Calculations on a Co atom (in C10H8Co; bonded to 10 C, and to Co of the surface) of reacted CoCp2 (split into C10H8Co (on Co) and 2 × H (on Co)) on bare (0001)-oriented cobalt surface (coverage 1.19 × 10¹⁴ cm⁻²) with r2SCAN ΔSCF on r2SCAN+rVV10 geometries (remark: not checked against measurements; other products may be lower; less sure for a transition metal in a compound) yield a core-level Co 2p3/2 binding-energy shift (relative to Co bonded to 7 C in gaseous CoCp(CO)2, after adding the adsorbate-free surface's work function) of -2.03 eV, an initial-state part of the Co 2p3/2 shift (relative to Co bonded to 7 C in gaseous CoCp(CO)2, after adding the adsorbate-free surface's work function) of 1.17 eV and a final-state (screening) part of the Co 2p3/2 shift (relative to Co bonded to 7 C in gaseous CoCp(CO)2, after adding the adsorbate-free surface's work function) of -3.20 eV.